Computed values

## rhombohedral AgAl in No. 166, (10-11) facet, 10.2 Å film
r²SCAN results
remark: doubtful: it includes the strain energy of another functional's geometry
specific surface energy: 0.91 J/m^2

## pyrite-type platinum diantimonide in No. 205, (001) facet, 6.5 Å film
PBEsol results
specific surface energy: 0.88 J/m^2

## TaSiC2 in R3m, (11-20) surface, 4.8 Å film
PET-OMat-S (machine-learned potential) results
specific surface energy: 1.92 J/m^2

## orthorhombic titania (TiO2) in No. 62, (001) facet, 9.1 Å film
LAK results
remark: doubtful: it includes the strain energy of another functional's geometry
specific surface energy: 0.90 J/m^2
lab value: TiO2 (rutile, P42/mnm): mean surface energy = 2.2 J/m² (anhydrous surface)

## L10 AuCu in P4/mmm, (110) surface, 12.1 Å film
PBEsol results
specific surface energy: 1.40 J/m^2

## fluorite-type nickel disilicide, (110) facet, 9.6 Å film
revPBE results
remark: doubtful: it includes the strain energy of another functional's geometry
specific surface energy: 1.08 J/m^2

## tetragonal LaPtNiSi2 in No. 107, (100) facet, 8.3 Å film
WC results
remark: doubtful: it includes the strain energy of another functional's geometry
specific surface energy: 1.55 J/m^2

## KBiS2 in R-3m, (10-10) surface, 10.8 Å film
r²SCAN results
specific surface energy: 0.62 J/m^2

## monoclinic magnesium metagermanate (MgGeO3) in No. 12, (100) facet, 16.0 Å film
SevenNet-l3i5+D3(BJ) (machine-learned potential) results
specific surface energy: 1.02 J/m^2

## NaCl-type barium monoxide, (001) facet, 8.4 Å film
LDA results
remark: doubtful: it includes the strain energy of another functional's geometry
specific surface energy: 0.51 J/m^2

## W3Mo4 in C2/m, (110) surface, 12.9 Å film
EAM (force field) results
specific surface energy: 2.53 J/m^2

## frohbergite (iron ditelluride), (010) facet, 12.5 Å film
LDA results
remark: doubtful: it includes the strain energy of another functional's geometry
specific surface energy: 1.17 J/m^2

## rutile GeO2 in P42/mnm, (001) surface, 10.2 Å film
r²SCAN results
specific surface energy: 2.36 J/m^2

## M'-yttrium tantalate, (010) facet, 11.1 Å film
PET-OMAD-S (machine-learned potential) results
specific surface energy: 0.74 J/m^2

## orthorhombic Zr4CN in No. 65, (010) facet, 15.3 Å film
PBEsol results
specific surface energy: 2.08 J/m^2

## thortveitite-type magnesium pyroarsenate, (110) facet, 10.2 Å film
PBE results
remark: doubtful: it includes the strain energy of another functional's geometry
specific surface energy: 0.39 J/m^2

## rhombohedral RhCo in No. 166, (11-20) facet, 7.8 Å film
PBE results
remark: doubtful: it includes the strain energy of another functional's geometry
specific surface energy: 2.43 J/m^2

## BaAg2SnSe4 in I222, (010) surface, 7.4 Å film
PBEsol results
specific surface energy: 0.23 J/m^2

## orthorhombic SrMgO2 in No. 62, (001) facet, 5.4 Å film
PBE+D3(BJ) results
remark: doubtful: it includes the strain energy of another functional's geometry
specific surface energy: 1.42 J/m^2

## ε-Cu3Sn in Pmmn, (100) surface, 6.3 Å film
PW91 results
remark: doubtful: it includes the strain energy of another functional's geometry
specific surface energy: 0.69 J/m^2

## L12 TiZn3, (111) facet, 6.7 Å film
revPBE results
specific surface energy: 1.59 J/m^2

## orthorhombic V2NbTa2C5 in No. 71, (001) facet, 23.0 Å film
SevenNet-l3i5 (machine-learned potential) results
specific surface energy: 2.83 J/m^2

## monoclinic ordered SnS0.5Te0.5 in No. 8, (010) facet, 4.3 Å film
PBEsol results
specific surface energy: 0.23 J/m^2

## orthorhombic nickel germanide in No. 62, (001) facet, 8.6 Å film
LDA results
remark: doubtful: it includes the strain energy of another functional's geometry
specific surface energy: 1.92 J/m^2

## bcc gold, (111) facet, 8.6 Å film
LDA results
remark: doubtful: it includes the strain energy of another functional's geometry
specific surface energy: 1.85 J/m^2
lab value: Au (Fm-3m): mean surface energy = 1.35 J/m² (solid-vapor interface)

## CdZnO2 in Pmn21, (100) surface, 8.5 Å film
PBEsol results
specific surface energy: 0.84 J/m^2

## rhombohedral ordered CdS0.5Se0.5 in No. 166, (11-20) facet, 8.0 Å film
PET-OMat-S (machine-learned potential) results
specific surface energy: 0.42 J/m^2

## beta-ZrSi in Cmcm, (001) surface, 9.4 Å film
LDA results
remark: doubtful: it includes the strain energy of another functional's geometry
specific surface energy: 2.12 J/m^2

## orthorhombic YVSi2 in No. 26, (010) facet, 10.7 Å film
PBE results
specific surface energy: 1.37 J/m^2

## LiZnPS4 in I-4, (100) surface, 11.4 Å film
PBEsol results
specific surface energy: 0.31 J/m^2

## tetragonal Ni2MnGa in No. 139, (100) facet, 3.7 Å film
PBEsol results
specific surface energy: 2.07 J/m^2

## monoclinic Ni2AuAg in No. 12, (010) facet, 8.3 Å film
PET-OMat-S (machine-learned potential) results
specific surface energy: 1.21 J/m^2